Computed values

Crystal; Symmetry; System; Functional; Calculated E_gap [eV]
monoclinic RbAg₂AuS₂; C2/m; +0.8% equibiaxial strain in (010); DFT-HSE06; 2.57